Calculations on NbS3 [Cmcm] with LDA (remark: doubtful: it includes the strain energy of another functional's geometry) yield a formation energy from the elements of -1.02 eV per atom. With MACE-MPA-0 (machine-learned potential), we obtain for Hf4Pd3Au [Pm] a formation energy from the elements of -0.63 eV per atom. Calculations on CuCdAlSe3 [Cm] with AM05 yield a formation energy from the elements of -0.52 eV per atom. With HSE06, we obtain for Y2AsP [P4/mmm] (remark: doubtful: it includes the strain energy of another functional's geometry) a formation energy from the elements of -1.83 eV per atom. Calculations on MgHg3S4 [P-43m] with LDA yield a formation energy from the elements of -0.65 eV per atom. Calculations on Ba4GeTeIBr [Imma] (Imma order with 50% unlike pairs) with HSE06 yield a formation energy from the elements of -1.62 eV per atom. With optPBE-vdW, we obtain for B4NP2Sb [Pm] (remark: doubtful: it includes the strain energy of another functional's geometry) a formation energy from the elements of 0.15 eV per atom. Calculations on GeC2P4 [Pn-3m] with vdW-DF2 (remark: doubtful: it includes the strain energy of another functional's geometry) yield a formation energy from the elements of 1.12 eV per atom. With PET-OMAD-S (machine-learned potential), we obtain for SnGe4C [Cm] a formation energy from the elements of 0.36 eV per atom. With LDA, we obtain for InAl5P3Sb3 [P3m1] (remark: doubtful: it includes the strain energy of another functional's geometry) a formation energy from the elements of -0.25 eV per atom. With mBEEF, we obtain for 3R-CuCNS a formation energy from the elements of 0.10 eV per atom. Calculations on BaSrScRuO6 [F-43m] with HSE06 (remark: not the ground state) yield a formation energy from the elements of -2.58 eV per atom. With MS-B86bl, we obtain for RbOsF6 [R-3m] a formation energy from the elements of -1.97 eV per atom. Calculations on Ba6CaAu [I4/mmm] with r²SCAN+rVV10 yield a formation energy from the elements of -0.04 eV per atom. With HSE06, we obtain for Fe4IrPd3 [P4/mmm] (remark: doubtful: it includes the strain energy of another functional's geometry) a formation energy from the elements of -0.32 eV per atom. With PBEsol+D3(BJ), we obtain for SeS2 [P63/mmc] (remark: doubtful: it relaxed to a cell whose proportions differ from the given one's by over 8%) a formation energy from the elements of 0.29 eV per atom.